{"compound": "AgBC4As4", "space_group": "P-43m", "method": "PBEsol", "formation enthalpy [eV/atom]": 1.38}
{"compound": "NiCuPt10", "space_group": "P2/m", "method": "optB86b-vdW", "remark": "doubtful: it includes the strain energy of another functional's geometry", "formation enthalpy [eV/atom]": 0.01}
{"compound": "ZnHg2BeTe4", "space_group": "R3m", "method": "HSE06", "ρ [g/cm3]": 6.739, "⟨d_NN⟩ [Å]": 2.626, "cell length a [Å]": 4.400, "lattice parameter c [Å]": 43.47, "mean distance between the beryllium site and the 4 closest atoms [Å]": 2.575}
{"compound": "Al2Ag5", "space_group": "I4/mmm", "system": "under 7.5 GPa pressure", "method": "r2SCAN", "density of states within about 0.2 eV of the Fermi energy [states/eV per atom]": 0.212}